DFT results

At the r²SCAN+rVV10 level, InSnICl<sub>2</sub> [No. 1] shows a formation enthalpy of -0.9 eV atom⁻¹.

At the HSE06 level, vanadium pentachloride (VCl<sub>5</sub>) [No. 2] shows a computed energy band gap of 2.0 eV.

At the r²SCAN level, Hf<sub>2</sub>ZrRh [No. 123] shows a Hf 5d PDOS per atom integrated over occupied states of 2.9, a centroid of the occupied Hf 5d PDOS (E<sub>F</sub> = 0) of -2.07 eV, a Zr 4d PDOS per atom integrated over occupied states of 3.2, a centroid of the occupied Zr 4d PDOS (E<sub>F</sub> = 0) of -1.28 eV, a Rh 4d PDOS per atom integrated over occupied states of 8.3 and a centroid of the occupied Rh 4d PDOS (E<sub>F</sub> = 0) of -3.19 eV.

At the r²SCAN+U level, usovite-type Ba<sub>2</sub>CaCuV<sub>2</sub>F<sub>14</sub> shows a volume of 14 Å3/atom.